First-principles data

crystal; symmetry; system; functional; remark; result
YAG (Y3Al5O12); Ia-3d; Br on O's site; G0W0 from r²SCAN + r²SCAN relaxation energies; "a charge may not be stable; an unsure finite-size correction; the carriers may be the host's own; the host's gap may be too narrow; not converged with the cell's size; not checked against measurements"; (4+/5+) defect level above the top of the valence band 0.52 eV
an extra W atom in hydrogenated amorphous silicon, with 10% H; -; mean over cells' lowest sites; r²SCAN+rVV10 on r²SCAN geometries; "not checked against measurements; a learned potential made the glass; charge or spin leaves the guest in some cells"; (0/+) defect level above the top of the valence band 0.35 eV
zincblende cadmium telluride; -; Al at an interstitial site (Al_i); G0W0 from r²SCAN + r²SCAN+rVV10 relaxation energies; "a lower state may be missing; spin-orbit coupling matters here, and is left out; a charge may not be stable; the guest may have taken a host atom's site; not converged with the cell's size; not checked against measurements"; "(2+/3+) defect level above the top of the valence band 0.90 eV; (+/2+) defect level above the top of the valence band 0.91 eV"
monoclinic hafnium oxide; P2_1/c; Ba substituting for Hf neighboring Ta substituting for Hf (Ba_Hf–Ta_Hf), spin magnetic moments of 1 and 0 μB in charge states 0 and -1, respectively, metastable in charge state -1; HISS; "one charge is never the lowest (negative U); this method missed its lab check"; "(-/0) defect level above the top of the valence band 1.86 eV; (-/0) defect level below the bottom of the conduction band 4.71 eV"
an extra Zr atom in amorphous HfO2; -; mean over cells' lowest sites; HSE06 on r²SCAN geometries; "not checked against measurements; a learned potential made the glass; charge or spin leaves the guest in some cells; a charge between them is left out, as it didn't stay on the guest"; (+/3+) defect level above the top of the valence band 4.18 eV
4H-SiC; P63mc; As on Si's site next to Cl on C's site, on the hexagonal site of C and the hexagonal site of Si, net spin 0 μB at charge 0 and 1 μB at charge -1; r²SCAN; "depends on the cell's size; one charge would lose its carrier to a band; this method missed its lab check"; "(-/0) defect level above the top of the valence band 2.62 eV; (-/0) defect level below the bottom of the conduction band -0.02 eV"
InAlP2; P-4m2; Cu substituting for Al (Cu_Al); r²SCAN with HSE06 band edges; "not converged with the cell's size; less sure for a partly filled d or f shell; this method missed its lab check"; "(-/0) defect level above the top of the valence band 0.54 eV; (-/0) defect level below the bottom of the conduction band 1.73 eV"
zincblende gallium antimonide; -; Rh substituting for Ga (Rh_Ga); DD-RSH-CAM; "an unsure finite-size correction; spin-orbit coupling matters here, and is left out; less sure for a partly filled d or f shell; a lower state may be missing"; "(-/0) defect level above the top of the valence band 0.49 eV; (-/0) defect level below the bottom of the conduction band 0.52 eV"